Computed values

## Mg4Ni6Ge2AsO16 [#160], double counting: following, bands: r2scan, kelvin: 600, wavelength: 5000
r²SCAN+DMFT at 600 K with no U on the anions, paramagnetic results
energy of the lowest plasmon by DMFT, for the best-conducting or the mean polarisation: 1.20 eV

## CuC5O2N2H3Br [#26], double counting: fixed, kelvin: 600, wavelength: 633
r²SCAN+DMFT at 600 K with no U on the anions and a fixed double counting, paramagnetic results
energy of the lowest plasmon by DMFT, for the best-conducting or the mean polarisation: 1.22 eV